When the etch step (*N)2Si(OH)2 + H2O(g) + H2O(g) → (*N)Si(OH)3 + *NH + H2O(g) (H2O breaking the Si-N back bond, with a second H2O as the proton's relay; once the site has reacted with 1 H2O; the site also has a dative bond to *NH2) on β-Si3N4(0001) with 6.0 OH and 6.0 NH per nm² (1.50 nm² cell) is calculated with RPBE//r2SCAN+rVV10 (remark: not checked against measurements; a better way to the gas may need less; includes the relief of any strain from the step before; the surface is metastable, as it has a lower form), the desorption energy of the gas-phase product is 0.10 eV.